Calculated properties

BaZn2 in Imma, compare: mixture by RPBE against the same mixture -> RPBE formation energy with respect to the mixture of competing phases 0.0 meV atom⁻¹
Be2PdS3 in P42/mmc, compare: mixture by RPBE against the same mixture -> RPBE formation energy with respect to the mixture of competing phases 15 meV atom⁻¹
ThOs$_3$B$_2$ in P6/mmm, no. 191, compare: mixture by RPBE against the same mixture -> RPBE formation energy with respect to the mixture of competing phases 72 meV atom⁻¹
KLi$_6$AsSe$_2$ in R$\bar{3}$m, no. 166, compare: mixture by RPBE against the same mixture -> RPBE formation energy with respect to the mixture of competing phases 34 meV atom⁻¹
delafossite CuFeO$_2$, compare: mixture by RPBE against the same mixture -> RPBE formation energy with respect to the mixture of competing phases 28 meV atom⁻¹
CsRb2HfF7 in P4/mbm, compare: mixture by RPBE against the same mixture -> RPBE formation energy with respect to the mixture of competing phases 0.0 meV atom⁻¹
CsCu$_3$Se$_2$ in P$\bar{3}$m1, no. 164, compare: mixture by RPBE against the same mixture -> RPBE formation energy with respect to the mixture of competing phases -86 meV atom⁻¹
kesterite Na$_2$ZnSnS$_4$, compare: mixture by RPBE against the same mixture -> RPBE formation energy with respect to the mixture of competing phases -24 meV atom⁻¹
Ca$_2$(OH)$_4$·3H$_2$O in C2, no. 5, compare: mixture by RPBE against the same mixture -> RPBE formation energy with respect to the mixture of competing phases 19 meV atom⁻¹
CaTmNiGe$_3$ in Cmmm, no. 65, compare: mixture by RPBE against the same mixture -> RPBE formation energy with respect to the mixture of competing phases 41 meV atom⁻¹
TaFeAs in Pnma, no. 62, compare: mixture by RPBE against the same mixture -> RPBE formation energy with respect to the mixture of competing phases 4 meV atom⁻¹
KFe$_4$Se$_4$ in Amm2, no. 38, compare: mixture by RPBE against the same mixture -> RPBE formation energy with respect to the mixture of competing phases 33 meV atom⁻¹
Cs$_3$SrBr$_5$ in C2/c, no. 15, compare: mixture by RPBE against the same mixture relaxed again -> RPBE formation energy with respect to the mixture of competing phases -60 meV atom⁻¹
Ti$_2$Ta$_3$Si$_3$ in P6$_3$/mcm, no. 193, compare: mixture by RPBE against the same mixture -> RPBE formation energy with respect to the mixture of competing phases 43 meV atom⁻¹
LaPrN₂ in #156, compare: mixture by RPBE against the same mixture -> RPBE formation energy with respect to the mixture of competing phases -15 meV atom⁻¹
ThRu$_3$Si$_2$ in P6/mmm, no. 191, compare: mixture by RPBE against the same mixture -> RPBE formation energy with respect to the mixture of competing phases 44 meV atom⁻¹
Lu7Cr5O18 in P21/c, compare: mixture by RPBE against the same mixture -> RPBE formation energy with respect to the mixture of competing phases 39 meV atom⁻¹
Tl$_2$SiTeO$_6$ in P$\bar{3}$1c, no. 163, compare: mixture by RPBE against the same mixture -> RPBE formation energy with respect to the mixture of competing phases -10 meV atom⁻¹
MgBe3SiC3 in P21/m, compare: mixture by RPBE against the same mixture -> RPBE formation energy with respect to the mixture of competing phases 85 meV atom⁻¹
BaAuO$_2$Br in Ama2, no. 40, compare: mixture by RPBE against the same mixture -> RPBE formation energy with respect to the mixture of competing phases 204 meV atom⁻¹
CsAc$_2$CuSe$_4$ in Cmcm, no. 63, compare: mixture by RPBE against the same mixture -> RPBE formation energy with respect to the mixture of competing phases -13 meV atom⁻¹
Gd(OH)$_3$·H$_2$O in P2$_1$, no. 4, compare: mixture by RPBE against the same mixture -> RPBE formation energy with respect to the mixture of competing phases 6 meV atom⁻¹
PbHfO$_3$ in R3c, no. 161, compare: mixture by RPBE against the same mixture -> RPBE formation energy with respect to the mixture of competing phases 18 meV atom⁻¹
NaLi$_2$Cl$_3$ in P4$_2$/mnm, no. 136, compare: mixture by RPBE against the same mixture -> RPBE formation energy with respect to the mixture of competing phases -28 meV atom⁻¹